DFT results

As measured, EuTe (Fm-3m) has a work function of 3.6 eV.
Task: estimate the PBEsol result for EuTe(001) surface (Fm-3m) (t_film = 6.4 Å).
Answer: WF 3.10 eV

Task: estimate the PBE result for AgMg3 (P6_3/mmc) (remark: doubtful: it includes the strain energy of another functional's geometry).
Answer: E_f -0.13 eV atom⁻¹